Computed values

According to HSE06//r²SCAN+rVV10, the reaction O(surface) + H2S(g) → S(surface) + H2O(g) on rearranged form of bare monoclinic HfO2(001), after replacing 2.8 O per nm² by S (1.05 nm² slab cell) (remark: not checked against measurements) has a cumulative average reaction energy up to this coverage, starting from zero of -0.24 eV and an avg. reaction energy, initial coverage 0.9 nm⁻², final coverage as stated of -0.21 eV.
According to RPBE//r²SCAN+rVV10, the reaction H(surface) + 1/2 Br2(g) → Br(surface) + 1/2 H2(g) on Si0.5Ge0.5(100)-(2×1), one H per dimer atom, with 4.9 H per nm² then replaced by Br (1.23 nm² slab cell) (remark: r2SCAN+rVV10 missed its lab check on metals; one random arrangement of the alloy) has a cumulative average reaction energy up to this coverage, starting from zero of -1.10 eV.
According to r²SCAN+rVV10, the reaction HF(g) → F(surface) + 1/2 H2(g) on initially bare CoSi2(111), ending in a Si-Co-Si trilayer, after adsorbing 3.6 F per nm² (1.10 nm² slab cell) (remark: not checked against measurements) has a cumulative average reaction energy up to this coverage, starting from zero of -1.33 eV.
According to RPBE//r²SCAN+rVV10, the reaction 1/2 Br2(g) → Br(surface) on initially bare Si(100), with buckled dimers (p(2×2)), after adsorbing 5.1 Br per nm² (1.18 nm² cell) (remark: r2SCAN+rVV10 missed its lab check on metals) has a cumulative average reaction energy up to this coverage, starting from zero of -1.95 eV and an avg. reaction energy, initial coverage 3.4 nm⁻², final coverage as stated of -1.88 eV.
According to r²SCAN+rVV10, the reaction H(g) → H(surface) on initially bare TiN(100), after adsorbing 2.8 H per nm² (0.71 nm² cell) (remark: not checked against measurements) has a cumulative average reaction energy up to this coverage, starting from zero of -2.17 eV.
At the rev-vdW-DF2//r²SCAN+rVV10 level, the reaction H2O(g) → O(surface) + H2(g) on 4H-SiC(0001), with one H on each top Si atom, after adsorbing 1.0 O per nm² (0.98 nm² cell) (remark: r2SCAN+rVV10 missed its lab check on metals; on the hexagonally stacked one of this polytype's two terraces) shows a cumulative average reaction energy up to this coverage, starting from zero of -0.88 eV.
At the RPBE//r²SCAN+rVV10 level, the reaction N(surface) + 3 HF(g) → 3 F(surface) + NH3(g) on rearranged form of amorphous Si3N4 with F and NH, after replacing 0.9 N per nm² by 3 F each (1.16 nm² cell) (remark: not checked against measurements; its edge-sharing tetrahedra may be unusually reactive; one patch of a glass that a learned potential made) shows a cumulative average reaction energy up to this coverage, starting from zero of -3.89 eV.
At the RPBE//r²SCAN+rVV10 level, the reaction HCl(g) → HCl(surface, split or whole) on initially bare Ge(100), with buckled dimers (p(2×2)), after adsorbing 4.7 HCl per nm² (1.28 nm² cell) (remark: r2SCAN+rVV10 missed its lab check on metals; a rebuilt layer, which a real surface needn't reach) shows a cumulative average reaction energy up to this coverage, starting from zero of -0.81 eV and an avg. reaction energy, initial coverage 3.1 nm⁻², final coverage as stated of 0.17 eV.
According to RPBE//r²SCAN+rVV10, the reaction HCl(g) → HCl(surface, split or whole) on HCl/InP(110) (4.1 molecules nm⁻² adsorbed on the clean surface) (1.47 nm² slab cell) (remark: r2SCAN+rVV10 missed its lab check on metals) has a cumulative average reaction energy up to this coverage, starting from zero of -1.12 eV and an avg. reaction energy, initial coverage 2.0 nm⁻², final coverage as stated of -1.14 eV.
At the rev-vdW-DF2//r²SCAN+rVV10 level, the reaction 1/2 H2(g) → H(surface) on wurtzite ZnO(10-10) slab with 6.0 hydrogen atoms adsorbed per square nanometer of its initially bare face (1.34 nm² slab cell) (remark: not checked against measurements) shows a cumulative average reaction energy up to this coverage, starting from zero of -0.23 eV and an avg. reaction energy, initial coverage 4.5 nm⁻², final coverage as stated of -0.22 eV.
According to RPBE//r²SCAN+rVV10, the reaction HF(g) → F(surface) + 1/2 H2(g) on O-precovered Mo(110) (θ_O = 0.5 ML, 2×1, threefold hollows) after F adsorption to a coverage of 14.3 nm⁻² (1.12 nm² slab cell) (remark: r2SCAN+rVV10 missed its lab check; a rebuilt layer, which a real surface needn't reach) has a cumulative average reaction energy up to this coverage, starting from zero of -0.25 eV.
According to r²SCAN+rVV10, the reaction HCl(g) → Cl(surface) + 1/2 H2(g) on initially bare Pt(110), after adsorbing 6.9 Cl per nm² (0.87 nm² cell) (remark: this method missed its lab check; its electronic state is in doubt; r2SCAN+rVV10's magnetism here may be an artefact) has a cumulative average reaction energy up to this coverage, starting from zero of -0.97 eV.
At the rev-vdW-DF2//r²SCAN+rVV10 level, the reaction H(g) → H(surface) on MoS2 monolayer with an H adatom density of 5.7 nm⁻² (1.40 nm² slab cell) (remark: not checked against measurements; this coverage is unstable against its neighbours, or a lower structure was missed) shows a cumulative average reaction energy up to this coverage, starting from zero of -1.10 eV.
According to RPBE//r²SCAN+rVV10, the reaction F(g) → F(surface) on F/Cu(111) with 6.1 F atoms nm⁻² adsorbed on the originally clean surface (0.66 nm² slab cell) (remark: r2SCAN+rVV10 missed its lab check) has a cumulative average reaction energy up to this coverage, starting from zero of -3.42 eV.
At the r²SCAN+rVV10 level, the reaction HBr(g) → HBr(surface, split or whole) on initially bare anatase TiO2(101), after adsorbing 1.7 HBr per nm² (1.16 nm² cell) (remark: not checked against measurements) shows a cumulative average reaction energy up to this coverage, starting from zero of -1.26 eV and an avg. reaction energy, initial coverage 0.9 nm⁻², final coverage as stated of -1.38 eV.
At the r²SCAN+rVV10 level, the reaction Cl(g) → Cl(surface) on Cl/Ag(100) with 9.0 Cl atoms nm⁻² adsorbed on the originally clean surface (1.33 nm² slab cell) (remark: this method missed its lab check; a rebuilt layer, which a real surface needn't reach) shows a cumulative average reaction energy up to this coverage, starting from zero of -3.07 eV.
According to r²SCAN+rVV10, the reaction OH(surface) + HCl(g) → Cl(surface) + H2O(g) on GaN(0001) surface with 3/4 ML OH and 1/4 ML H2O atop Ga, after substitution of Cl for 2.9 OH per nm² (1.05 nm² slab cell) (remark: not checked against measurements; the polar slab has an unscreened field; the starting surface has a lower form) has a cumulative average reaction energy up to this coverage, starting from zero of -0.57 eV and an avg. reaction energy, initial coverage 1.0 nm⁻², final coverage as stated of -0.53 eV.
According to HSE06//r²SCAN+rVV10, the reaction N(surface) + 3/2 F2(g) → 3 F(surface) + 1/2 N2(g) on initially bare AlN(10-10), after replacing 3.2 N per nm² by 3 F each (0.93 nm² cell) (remark: not checked against measurements) has a cumulative average reaction energy up to this coverage, starting from zero of -13.33 eV.
At the (RPA+rSE)@PBEsol//r²SCAN+rVV10 level, the reaction O(surface) + 2 HCl(g) → 2 Cl(surface) + H2O(g) on initially bare α-Al2O3(0001), after replacing 7.3 O per nm² by 2 Cl each (1.37 nm² cell) (remark: not checked against measurements; a rebuilt layer, which a real surface needn't reach) shows a cumulative average reaction energy up to this coverage, starting from zero of -0.37 eV.
According to rev-vdW-DF2//r²SCAN+rVV10, the reaction 1/2 F2(g) → F(surface) on initially bare Al(100), after adsorbing 18.9 F per nm² (1.27 nm² cell) (remark: r2SCAN+rVV10 missed its lab check; a rebuilt layer, which a real surface needn't reach) has a cumulative average reaction energy up to this coverage, starting from zero of -4.63 eV and an avg. reaction energy, initial coverage 12.6 nm⁻², final coverage as stated of -4.66 eV.
At the RPBE//r²SCAN+rVV10 level, the reaction OH(surface) + 1/2 Cl2(g) → Cl(surface) + 1/2 O2(g) + 1/2 H2(g) on hydroxylated β-Ga2O3(010) surface (5.8 terminal OH nm⁻², 5.8 bridging OH nm⁻²) after substitution of Cl for 8.7 OH nm⁻² (1.37 nm² slab cell) (remark: not checked against measurements; a rebuilt layer, which a real surface needn't reach) shows a cumulative average reaction energy up to this coverage, starting from zero of 1.28 eV.
According to RPBE//r²SCAN+rVV10, the reaction OH(surface) + HCl(g) → Cl(surface) + H2O(g) on hydroxyl-terminated monoclinic-phase ZrO2(-111) carrying 4.5 bridging OH groups per nm², after 3.0 OH groups per nm² were each replaced by one Cl (1.33 nm² slab cell) (remark: not checked against measurements) has a cumulative average reaction energy up to this coverage, starting from zero of -0.38 eV and an avg. reaction energy, initial coverage 1.5 nm⁻², final coverage as stated of -0.24 eV.
According to RPBE//r²SCAN+rVV10, the reaction H(g) → H(surface) on H/Ir(100) with 10.2 H atoms nm⁻² adsorbed on the originally clean surface (1.18 nm² slab cell) (remark: r2SCAN+rVV10 missed its lab check) has a cumulative average reaction energy up to this coverage, starting from zero of -2.81 eV.
At the RPBE//r²SCAN+rVV10 level, the reaction HI(g) → I(surface) + 1/2 H2(g) on NiAl(110) + 13.0 I/nm² (adsorbed on the bare surface) (0.92 nm² slab cell) (remark: r2SCAN+rVV10 missed its lab check; a rebuilt layer, which a real surface needn't reach) shows a cumulative average reaction energy up to this coverage, starting from zero of -0.28 eV.